Simulation summary

DFT (r2SCAN) predicts that Ru at the coincidence interface of Mo(110) with Al-terminated α-Al2O3(0001) (substituting on the most compressed Mo site, one solute atom per 0.77 nm², matched at 11:4 surface cells, rotated by 7.1°, Al2O3 strained by 2.4% and -3.9%) (remark: not checked against measurements; an idealized interface, with no sites tried inside the Al2O3; the cell's two interfaces act on each other across the thin layer) has a segregation energy from a substitutional site in bulk Mo (negative if bound) of -0.43 eV.
HSE06 (partly with r2SCAN force constants) + T-matrix and Boltzmann transport gives Zn substituting for Ga (Zn_Ga) in corundum-type gallium(III) oxide (q = -1, defect density 1×10²⁰ cm⁻³, RTA at 300 K, without phonon-carrier scattering) (remark: the same calculation in r2SCAN missed its lab check on dopants that give free carriers; the defect's scattering is probably a little low) a phonon frequency (below which 50% of the heat is carried) of 2.6 THz and a phonon mean free path (below which 50% of the heat is carried) of 60 nm.
DFT (r2SCAN) predicts that an O atom (bonded to 4 In; 2.32 Å from the defect) at an O vacancy holding two H (charge 0; as two H on metals; the missing O was bonded to 3 In; nearest metals In at 1.9 Å, In at 2.1 Å, In at 2.1 Å, In at 3.7 Å and In at 3.7 Å) in amorphous In-Ga oxide (In:Ga = 3:1) (remark: not checked against measurements; a learned potential made the glass; with the core hole its sign may differ) has an initial-state O 1s binding-energy shift (relative to its element's mean in the defect-free film) of 0.18 eV and an initial-state O 1s binding-energy shift (relative to the same atom without the defect) of 0.06 eV.
PBEsol ΔSCF on r2SCAN+rVV10 geometries predicts that a surface Ru atom (bonded to H and 9 Ru, and to B of the adsorbate; 1.2 Å below the adsorbate-free surface's top heavy atom) beside intact adsorbed BH3 on O(2×2)/Ru(0001) surface with hcp-site O at 1/4 ML coverage (surface coverage 0.99 nm⁻²) (remark: its lab check passed, but had no case like this; at best metastable, as a reacted form is lower) has a core-level Ru 3d5/2 binding energy (from the Fermi level, calibrated to one measured line) of 279.72 eV and a core-level Ru 3d5/2 binding-energy shift (relative to the substrate's own line) of -0.27 eV.
r2SCAN+rVV10 predicts that SiHMe3 adsorbed on Si(100)-(2×1), with one Cl on each dimer atom (molecularly adsorbed at 0.85 per nm²) has a net Bader charge on the adsorbate of 0.00 e and a vacuum level shift on adsorption of 0.16 eV.
rev-vdW-DF2//r2SCAN+rVV10 gives the reaction H(g) → H(surface) on bare Ni(111) following hydrogen adsorption, 14.4 × 10¹⁴ cm⁻² H added (periodic surface cell, 0.62 nm² in area) (remark: r2SCAN+rVV10 missed its lab check; its electronic state is in doubt) a mean reaction energy (from zero up to this coverage) of -2.95 eV.
PBE0-D3(BJ)/SMD//B3LYP-D4 with 12 explicit outer waters predicts that [Fe(H2O)6]³⁺(aq) + C3H6NO2⁻(aq) ⇌ [Fe(C3H7NO2)(OH)(H2O)4]²⁺(aq) + H2O (ligand, in any protonation state: β-alaninate) (remark: the same calculation in ωB97M-V/SMD missed its lab check; the method's mean absolute error on like measurements is 2.2 log units) has a log10 of the binding constant at 25 °C of 11.5.
ωB97M-V//PBE0-D3(BJ) predicts that the gas-phase reaction Hf(OMe)4(AsH3) → Hf(OMe)4 + AsH3 (remark: not checked against measurements) has a bond dissociation enthalpy at 298 K of 11.2 kJ/mol, a Gibbs energy of reaction at 298 K and 1 bar of -21 kJ/mol, a Gibbs energy of reaction at 500 K and 1 bar of -45 kJ/mol and a Gibbs energy of reaction at 700 K and 1 bar of -69 kJ/mol.
r2SCAN+rVV10 gives Ta_3 on clean AlN(10-10) (minimum-energy configuration found, non-reacted with the surface) (remark: this method missed its lab check; rests on an intact structure that is metastable against reacting with the surface; the flat form isn't level) an energy to detach one atom as an isolated adatom of 2.55 eV.
hybrid DFT (HSE06) gives wurtzite AlN co-doped with Hf on 2.08% of cation sites and C on 2.08% of anion sites (zero pressure, one Al47HfCN47 SQS, single-domain state) (remark: not checked against measurements) a piezoelectric constant e33 of 1.75 C/m², a piezoelectric constant e31 of -0.64 C/m², a piezoelectric constant e15 of -0.30 C/m² and a piezoelectric constant e31,f of a clamped film of -1.17 C/m².
r2SCAN on HSE06 geometries predicts that W at an interstitial site (W_i) in monoclinic hafnia (space group P21/c, #14) (q = -1, S = 1/2, approximately C1 symmetry) has a net spin on all the Hf atoms of 0.06 electrons, a net spin on all the O atoms of 0.26 electrons and a net spin on all the W atoms of 0.68 electrons.
PBEsol + Boltzmann transport gives WC-type molybdenum phosphide (remark: the same calculation in r2SCAN missed its lab check) an electron mean free path at 295 K, as ρλ over the phonon-limited resistivity (along a) of 11.1 nm, an electron mean free path at 295 K, as ρλ over the phonon-limited resistivity (along c) of 10.9 nm, a current-weighted electron mean free path at 295 K (along a) of 11.4 nm and a current-weighted electron mean free path at 295 K (along c) of 11.7 nm.
DFT (r2SCAN) predicts that an In atom (bonded to 6 O; 3.81 Å from the defect) at an O vacancy holding one H (charge +1; as H on metal; the missing O was bonded to 4 In; nearest metals In at 2.2 Å, In at 2.3 Å, In at 2.5 Å, In at 2.5 Å and Ga at 3.5 Å) in a-InGaZnO4 at a low density of 5.53 g/cm³ (remark: such values missed their lab check, which had only other elements; a learned potential made the glass) has a quadrupole coupling C_Q of ¹¹⁵In of 140 MHz and a field-gradient asymmetry η of 0.48.
PBEsol ΔSCF on r2SCAN+rVV10 geometries gives a Hf atom (in C4H12HfN2; bonded to 2 N, and to 3 N of the surface) of the adsorbed product of the step N-H* + N-Hf(NMe2)3* → (N)2Hf(NMe2)2* + HNMe2 (earlier: Hf(NMe2)4 binds at N-H and loses NMe2 as HNMe2) on (0001) surface of β-Si3N4 with NH2 and NH coverages of 6.0 and 6.0 nm⁻² (surface coverage 0.67 nm⁻²) (remark: its lab check passed, but had no case like this; its calibration, in a metal, may not carry over; the product may have lower forms; less sure for a transition metal in a compound) a core-level Hf 4f7/2 binding energy (from the vacuum level of the adsorbate-free surface, calibrated to one measured line) of 18.96 eV.
rev-vdW-DF2 gives solid Mo(C9H14Si)(CO)3 (C9H14Si has SMILES C[Si](C)(C)c1ccccc1) (molecular solid crystallizing in P-1, primitive cell containing 2 formula units) a density of 1.627 g/cm³.
hybrid DFT (HSE06) predicts that Au substituting for Si (Au_Si) in quartz (silicon dioxide) (space group P3221, #154) (charge +1, spin 1, about C1 symmetry, nucleus: O with 1 Si at 1.67 Å and 1 Au at 1.89 Å, 1.89 Å from the atom with the most spin, mean of 2 alike) has an isotropic ¹⁷O hyperfine coupling a of -6.04 MHz, an axial ¹⁷O hyperfine coupling b (A∥ = a + 2b) of -30.1 MHz, a quadrupole coupling eQVzz/h of ¹⁷O of -8.52 MHz, a field-gradient asymmetry η of 0.84, a net spin on the atom (in its Voronoi cell) of 0.347 electrons and a net s spin on the atom (in its PAW sphere) of 0.004 electrons.